CsI2F3 (Cmcm) | r²SCAN+rVV10 | crystal density 4.19 g/cm3 | E_coh per atom 2.67 eV/atom
CsSrPSeS3 (Pnma) | r²SCAN+rVV10 | crystal density 3.52 g/cm3 | E_coh per atom 3.96 eV/atom
SrMgSi (P63/mmc) | LDA | crystal density 3.16 g/cm3 | electronic DOS g(EF) 0.12 per eV per atom
YThC2 (R-3m) | r2SCAN | crystal density 8.00 g/cm3 | signed distance to the hull of all other phases (positive above) 183 meV atom⁻¹ | E_coh per atom 6.58 eV/atom | electronic DOS g(EF) 1.15 per eV per atom
CaInCl4 (C2/m) | r²SCAN+rVV10 | crystal density 2.89 g/cm3 | signed distance to the hull of all other phases (positive above) 84 meV atom⁻¹ | E_coh per atom 3.66 eV/atom
LuCo3B2 (P6/mmm) | PBEsol | crystal density 10.05 g/cm3 | electronic DOS g(EF) 0.47 per eV per atom
KMo2O6 (Fm-3m) | r2SCAN | crystal density 4.75 g/cm3 | signed distance to the hull of all other phases (positive above) 50 meV atom⁻¹ | E_coh per atom 5.39 eV/atom | electronic DOS g(EF) 0.16 per eV per atom
MgHgPO4 (C2/c) | r²SCAN+rVV10 | crystal density 5.76 g/cm3 | signed distance to the hull of all other phases (positive above) 26 meV atom⁻¹ | E_coh per atom 4.77 eV/atom
trisodium borate (Na3BO3) (Imm2) | r2SCAN | crystal density 2.45 g/cm3 | E_coh per atom 4.68 eV/atom
Ca2CdP2 (Cmc21) | r2SCAN | crystal density 3.56 g/cm3 | signed distance to the hull of all other phases (positive above) -51 meV atom⁻¹ | E_coh per atom 3.49 eV/atom
Pb4B5P5O24 (C2) | r2SCAN | crystal density 5.01 g/cm3 | signed distance to the hull of all other phases (positive above) 225 meV atom⁻¹ | E_coh per atom 5.44 eV/atom
K2Cd3Tl (P4332) | r2SCAN | crystal density 5.67 g/cm3 | signed distance to the hull of all other phases (positive above) 38 meV atom⁻¹ | E_coh per atom 1.26 eV/atom | electronic DOS g(EF) 0.57 per eV per atom